PBEsol on HSE06 geometries gives a titanium atom occupying an aluminum lattice site next to a zinc atom occupying an aluminum lattice site in wurtzite aluminum nitride (Q = -1, S = 1/2, point group ~Cs) a net spin on all the Al atoms of 0.10 electrons, a net spin on all the N atoms of 0.10 electrons, a net spin on all the Ti atoms of 0.80 electrons and a net spin on all the Zn atoms of 0.01 electrons.